First-principles data

Ra(NH3)2(BH4)2 (Pnc2)
functional: r²SCAN+rVV10
average volume of radium atoms by Bader partitioning: 30.2 Å^3
average volume of boron atoms by Bader partitioning: 3.7 Å^3
average volume of nitrogen atoms by Bader partitioning: 19.4 Å^3
average volume of hydrogen atoms by Bader partitioning: 8.1 Å^3